First-principles data

Q: What does r²SCAN give for the orthorhombic Al$_3$SiTh$_2$(110) surface in #25?
A: The surface energy σ is 1.21 J/m^2.

Q: What does r²SCAN give for orthorhombic IrLiO$_3$ in #63 (spin-unpolarized)?
A: The volume is 10.1 Å3/atom.

Q: What does r²SCAN give for rhombohedral CeO$_{12}$Rb$_2$Te$_3$ in #166?
A: The magnetization M is 0.00 Bohr magnetons per atom.

Task: estimate the the study of adsorption in BEEF-vdW (on RPBE's structures) result for the tetragonal AlCu$_8$(301) surface in #139.
Answer: BEEF-vdW ensemble uncertainty in the S adsorption energy 0.14 eV